| crystal | space group | case | functional | remark | width-normalised ballistic conductance for a chemical potential shift of -0.2 eV [G₀/nm] | width-normalised ballistic conductance for a chemical potential shift of -0.1 eV [G₀/nm] | width-normalised ballistic conductance for a chemical potential shift of +0.1 eV [G₀/nm] | width-normalised ballistic conductance for a chemical potential shift of +0.2 eV [G₀/nm] |
|---|---|---|---|---|---|---|---|---|
| AlRu | Pm3̄m | free-standing (110) slab, 2.95 nm thick,, 14 atomic layers, with 7.9 H atoms/nm² adsorbed in an ordered layer on the top face, 300 K, current along [1-10] | RPBE on rescaled r2SCAN geometries | not checked against measurements; a slightly lower magnetic state may exist | 36.4 | 34.4 | 29.5 | 26.2 |